First-principles data

| crystal | functional | remark | log10 of the forward rate constant in s⁻¹ (200 °C) | log10 of the forward rate constant in s⁻¹ (300 °C) | log10 of the forward rate constant in s⁻¹ (400 °C) | log10 of the backward rate constant in s⁻¹ (300 °C, per site at unit coverages) |
|---|---|---|---|---|---|---|
| reaction Ru(Cp)* → Ru(cyclo[CCHCHCHCH])* + H* on Ru(10-15) | harmonic transition-state theory on r2SCAN+rVV10//rev-vdW-DF2 | the same calculation in rev-vdW-DF2 missed its lab check on barriers; the barrier may be far too high, as the path may not begin at the reactant's lowest pose | 3.7 | 5.3 | 6.5 | 3.9 |
| the reaction MoCl2* → MoCl* + Cl* on Mo(110) | harmonic transition-state theory on optB88-vdW//rev-vdW-DF2 | the same calculation in rev-vdW-DF2 missed its lab check on barriers | 8.6 | 9.3 | 9.9 | 9.9 |